DFT results

Calculations on Au1 K3 Na2 O2 Te1 (space group P-4m2) with DFT-PBEsol yield a B<sub>0</sub> of 27 GPa.